DFT results

At the r²SCAN+rVV10 level, EtNH2 adsorbed on bare Ir(111) (molecular adsorption, coverage 0.98 nm⁻²) shows a d_min(N_ads-Ir_surf) of 2.14 Å and a maximum change in C–N bond length upon adsorption of 0.018 Å.